{"formula": "(Y, Ti)-codoped Hf0.5Zr0.5O2 in the antipolar Pbca structure (6.25% and 3.12% cation substitution, respectively, with compensating vacancies at 1.56% of O sites)", "case": "no applied stress, one SQS realization with cell contents Zr15Hf14Y2TiO63", "xc": "r2SCAN+rVV10", "remark": "not checked against measurements", "energy relative to the polar Pca21 phase [meV per formula unit]": -12.0}
{"formula": "N-doped m-Hf0.5Zr0.5O2 (P21/c), 9.38% of anion sites substituted, with 4.69% compensating O vacancies", "case": "no applied stress, one SQS realization with cell contents Hf16Zr16O55N6", "xc": "LDA", "remark": "not checked against measurements; a more distorted form of the stress-free polar phase is lower", "energy relative to the polar Pca21 phase [meV per formula unit]": -58.4}
{"formula": "t-phase ZrO2 (space group P42/nmc) with 3.12 cation% C", "case": "no applied stress, one SQS realization with cell contents Zr31CO64", "xc": "r2SCAN", "remark": "the same calculation in r2SCAN+rVV10 missed its lab check", "energy relative to the polar Pca21 phase [meV per formula unit]": 26.8}
{"formula": "antipolar Pbca phase of ZrO2 with Co substituted on 3.12% of the cation sites and 1.56% of the O sites vacant for charge compensation", "case": "no applied stress, one SQS realization with cell contents Zr31CoO63", "xc": "HSE06 on r2SCAN+rVV10 geometries", "remark": "not checked against measurements", "energy relative to the polar Pca21 phase [meV per formula unit]": -4.4}
{"formula": "P42/nmc-phase HfO2 whose cation sites are 3.12% Pb and whose O sites are 1.56% vacant, the vacancies compensating the dopant", "case": "no applied stress, one SQS realization with cell contents Hf31PbO63", "xc": "r2SCAN", "remark": "the same calculation in r2SCAN+rVV10 missed its lab check; the tetragonal cell is distorted, and is tetragonal only on average", "energy relative to the polar Pca21 phase [meV per formula unit]": 60.2}
{"formula": "tetragonal (P42/nmc) ZrO2 with Gd on 6.25% of the cation sites, Ge on 3.12% of the cation sites and compensating vacancies on 1.56% of the O sites", "case": "stress-free, one quasi-random Zr29Gd2GeO63 cell", "xc": "LDA", "remark": "the same calculation in r2SCAN+rVV10 missed its lab check", "energy relative to the polar Pca21 phase [meV per formula unit]": -46.6}
{"formula": "monoclinic (P21/c) ZrO2 with Ge on 6.25% of cation sites, the dopants filling adjacent cation planes in turn, normal to the polar phase's b axis", "case": "fully relaxed Zr30Ge2O64 supercell", "xc": "PBEsol", "remark": "not checked against measurements", "energy relative to the polar Pca21 phase [meV per formula unit]": -45.4}
{"formula": "Gd,Nb:HfO2, orthorhombic Pbcn, 6.25% Gd + 6.25% Nb on cation sites", "case": "no applied stress, one SQS realization with cell contents Hf28Gd2Nb2O64", "xc": "PBEsol", "remark": "not checked against measurements", "energy relative to the polar Pca21 phase [meV per formula unit]": 59.8}
{"formula": "P42/nmc HfO2 containing 3.12 cation% Sn and non-compensating O vacancies on 3.12% of the O sublattice", "case": "no applied stress, one SQS realization with cell contents Hf31SnO62", "xc": "r2SCAN+rVV10", "remark": "this method missed its lab check", "energy relative to the polar Pca21 phase [meV per formula unit]": 46.5}
{"formula": "HfO2:Ta,N (Pbcn, Ta cation fraction 6.25%, N anion fraction 3.12%)", "case": "no applied stress, one SQS realization with cell contents Hf30Ta2O62N2", "xc": "r2SCAN+rVV10", "remark": "not checked against measurements", "energy relative to the polar Pca21 phase [meV per formula unit]": 53.9}
{"formula": "HfO2, tetragonal, S.G. P42/nmc, cation sites 12.5% Gd and 12.5% Nb", "case": "no applied stress, one SQS realization with cell contents Hf24Gd4Nb4O64", "xc": "LDA", "remark": "the same calculation in r2SCAN+rVV10 missed its lab check", "energy relative to the polar Pca21 phase [meV per formula unit]": -2.5}
{"formula": "monoclinic (P21/c) HfO2 with Fe on 18.8% of the cation sites and compensating vacancies on 4.69% of the O sites", "case": "stress-free, one quasi-random Hf26Fe6O61 cell", "xc": "LDA", "remark": "not checked against measurements", "energy relative to the polar Pca21 phase [meV per formula unit]": -57.7}
{"formula": "antipolar orthorhombic (Pbca) ZrO2 with Er on 18.8% of the cation sites and compensating vacancies on 4.69% of the O sites", "case": "stress-free, one quasi-random Zr26Er6O61 cell", "xc": "r2SCAN", "remark": "not checked against measurements; the polar phase is strongly distorted; a more distorted form of the stress-free polar phase is lower; the antipolar phase is strongly distorted; a more distorted form of the stress-free antipolar phase is lower", "energy relative to the polar Pca21 phase [meV per formula unit]": -7.8}
{"formula": "tetragonal (P42/nmc) Hf0.5Zr0.5O2 with Ga on 3.12% of the cation sites and F on 1.56% of the anion sites", "case": "stress-free, one quasi-random Zr16Hf15GaO63F cell", "xc": "HSE06 on r2SCAN+rVV10 geometries", "remark": "the same calculation in r2SCAN+rVV10 missed its lab check", "energy relative to the polar Pca21 phase [meV per formula unit]": 40.3}
{"formula": "monoclinic P21/c Hf0.5Zr0.5O2 with 3.12% Si substitution on the cation sublattice and 1.56% uncompensated vacancies on the O sublattice", "case": "no applied stress, one SQS realization with cell contents Zr16Hf15SiO63", "xc": "r2SCAN", "remark": "not checked against measurements", "energy relative to the polar Pca21 phase [meV per formula unit]": -39.7}
{"formula": "antipolar Pbca HfO2 co-doped with 12.5% V on the cation sublattice and 6.25% N on the anion sublattice", "case": "no applied stress, one SQS realization with cell contents Hf28V4O60N4", "xc": "r2SCAN+rVV10", "remark": "not checked against measurements", "energy relative to the polar Pca21 phase [meV per formula unit]": 12.9}
{"formula": "antipolar Pbca phase of HfO2 with Yb substituted on 12.5% of the cation sites and 3.12% of the O sites vacant for charge compensation", "case": "no applied stress, one SQS realization with cell contents Hf28Yb4O62", "xc": "LDA", "remark": "not checked against measurements", "energy relative to the polar Pca21 phase [meV per formula unit]": -3.4}
{"formula": "non-polar orthorhombic (Pbcn) HfO2 with Al on 6.25% of the cation sites, compensating vacancies on 1.56% of the O sites and uncompensated vacancies on 1.56% of the O sites", "case": "no applied stress, one SQS realization with cell contents Hf30Al2O62", "xc": "r2SCAN", "remark": "not checked against measurements", "energy relative to the polar Pca21 phase [meV per formula unit]": 36.0}
{"formula": "antipolar orthorhombic (Pbca) HfO2 with Gd on 6.25% of the cation sites, Ce on 3.12% of the cation sites and compensating vacancies on 1.56% of the O sites", "case": "stress-free, one quasi-random Hf29Gd2CeO63 cell", "xc": "PBEsol", "remark": "not checked against measurements", "energy relative to the polar Pca21 phase [meV per formula unit]": -9.0}
{"formula": "tetragonal (P42/nmc) ZrO2 with Ta on 3.12% of the cation sites and N on 1.56% of the anion sites", "case": "stress-free, one quasi-random Zr31TaO63N cell", "xc": "PBEsol", "remark": "the same calculation in r2SCAN+rVV10 missed its lab check", "energy relative to the polar Pca21 phase [meV per formula unit]": 28.7}
{"formula": "monoclinic P21/c ZrO2 with 6.25% Y substitution on the cation sublattice and, on the O sublattice, 1.56% charge-compensating plus 1.56% uncompensated vacancies", "case": "no applied stress, one SQS realization with cell contents Zr30Y2O62", "xc": "LDA", "remark": "not checked against measurements", "energy relative to the polar Pca21 phase [meV per formula unit]": -23.5}
{"formula": "antipolar orthorhombic (Pbca) Hf0.5Zr0.5O2 with Dy on 18.8% of the cation sites and compensating vacancies on 4.69% of the O sites", "case": "stress-free, one quasi-random Hf13Zr13Dy6O61 cell", "xc": "HSE06 on r2SCAN+rVV10 geometries", "remark": "not checked against measurements; the polar phase is strongly distorted; a more distorted form of the stress-free polar phase is lower; the antipolar phase is strongly distorted; a more distorted form of the stress-free antipolar phase is lower", "energy relative to the polar Pca21 phase [meV per formula unit]": -22.1}
{"formula": "P42/nmc-phase ZrO2 whose cation sites are 6.25% Fe and whose O sites are 1.56% vacant, the vacancies compensating the dopant", "case": "no applied stress, one SQS realization with cell contents Zr30Fe2O63", "xc": "LDA", "remark": "the same calculation in r2SCAN+rVV10 missed its lab check", "energy relative to the polar Pca21 phase [meV per formula unit]": -10.7}
{"formula": "m-Hf0.5Zr0.5O2 (space group P21/c) with substitutional Al at 12.5% of cation sites and F at 6.25% of anion sites", "case": "no applied stress, one SQS realization with cell contents Hf14Zr14Al4O60F4", "xc": "r2SCAN+rVV10", "remark": "not checked against measurements; a more distorted form of the stress-free polar phase is lower", "energy relative to the polar Pca21 phase [meV per formula unit]": -44.1}
{"formula": "monoclinic Hf0.5Zr0.5O2 (P21/c) with uncompensated O vacancies on 3.12% of O sites", "case": "no applied stress, one SQS realization with cell contents Hf16Zr16O62", "xc": "PBEsol", "remark": "not checked against measurements", "energy relative to the polar Pca21 phase [meV per formula unit]": -42.8}
{"formula": "antipolar Pbca phase of ZrO2 with Yb substituted on 18.8% of the cation sites and 4.69% of the O sites vacant for charge compensation", "case": "no applied stress, one SQS realization with cell contents Zr26Yb6O61", "xc": "PBEsol", "remark": "not checked against measurements; the polar phase is strongly distorted; a more distorted form of the stress-free antipolar phase is lower", "energy relative to the polar Pca21 phase [meV per formula unit]": 0.5}
{"formula": "t-phase HfO2 (space group P42/nmc) with 25 cation% Zr", "case": "no applied stress, one SQS realization with cell contents Hf24Zr8O64", "xc": "r2SCAN", "remark": "the same calculation in r2SCAN+rVV10 missed its lab check", "energy relative to the polar Pca21 phase [meV per formula unit]": 69.5}
{"formula": "Hf0.5Zr0.5O2, tetragonal, S.G. P42/nmc, cation sites 12.5% Lu and 12.5% Nb", "case": "no applied stress, one SQS realization with cell contents Hf12Zr12Lu4Nb4O64", "xc": "HSE06 on r2SCAN+rVV10 geometries", "remark": "the same calculation in r2SCAN+rVV10 missed its lab check", "energy relative to the polar Pca21 phase [meV per formula unit]": 3.1}
{"formula": "Mn-doped orthorhombic Pbcn HfO2 with 3.12% of cation sites doped and charge-compensating O vacancies on 1.56% of O sites", "case": "no applied stress, one SQS realization with cell contents Hf31MnO63", "xc": "HSE06 on r2SCAN+rVV10 geometries", "remark": "not checked against measurements", "energy relative to the polar Pca21 phase [meV per formula unit]": 14.6}
{"formula": "P21/c-phase ZrO2 with 12.5% of cation sites Y, 6.25% of cation sites Ce and 3.12% of O sites vacant to compensate charge", "case": "no applied stress, one SQS realization with cell contents Zr26Y4Ce2O62", "xc": "r2SCAN+rVV10", "remark": "not checked against measurements; the polar phase is strongly distorted", "energy relative to the polar Pca21 phase [meV per formula unit]": 9.2}
{"formula": "tetragonal (P42/nmc) HfO2 with Al on 12.5% of the cation sites, Ce on 6.25% of the cation sites and compensating vacancies on 3.12% of the O sites", "case": "stress-free, one quasi-random Hf26Al4Ce2O62 cell", "xc": "r2SCAN", "remark": "the same calculation in r2SCAN+rVV10 missed its lab check; the tetragonal cell is distorted, and is tetragonal only on average", "energy relative to the polar Pca21 phase [meV per formula unit]": -45.8}
{"formula": "t-phase HfO2 (space group P42/nmc) with 18.8 cation% Sn", "case": "no applied stress, one SQS realization with cell contents Hf26Sn6O64", "xc": "HSE06 on r2SCAN+rVV10 geometries", "remark": "the same calculation in r2SCAN+rVV10 missed its lab check; the tetragonal cell is distorted, and is tetragonal only on average", "energy relative to the polar Pca21 phase [meV per formula unit]": 43.3}